Calculated properties

[HISS+SOC] Mo9 Ta2(001) surface (P1̄), 13.6 Å thin film: electronic density of states near the Fermi level (within about 0.2 eV) = 0.512 states/eV per atom
[DFT (PBEsol)] Ag5 Mg4 Zr1 (P4/mmm): C33 = 86.45 GPa, C44 = 59.00 GPa, Poisson's ratio from the Hill-averaged bulk and shear moduli = 0.367
[HSEsol] C1 N4 Nb4 Ta1(110) surface (I4mm), 8.8 Å thin film: computed band gap = 0.0 eV
[r2SCAN meta-GGA] Ga3 Ni12 V1 (P4/mmm) (remark: doubtful): C44 = 137.6 GPa, Poisson's ratio from the Hill-averaged bulk and shear moduli = 0.296
[HISS] Au3Ag2Zn2 (C2/m), (001) surface, 18.9 Å film: computed band gap = 0.0 eV
[DFT (PBEsol)] Bi1 Sb1 Sn1 Zn1(112̄0) surface (R3m), 6.8 Å thin film: electronic density of states near the Fermi level (within about 0.2 eV) = 0.576 states/eV per atom
[r2SCAN+SOC] Ga2 Hf2 Pt1(001) surface (C2/m), 8.6 Å thin film: electronic density of states near the Fermi level (within about 0.2 eV) = 0.524 states/eV per atom
[HSE06 hybrid DFT] Ba2RuH6 (Fm-3m), neutral O interstitial, 36-atom cell, from the pure elements (remark: doubtful: it includes the strain energy of another functional's geometry): E_form = -2.7 eV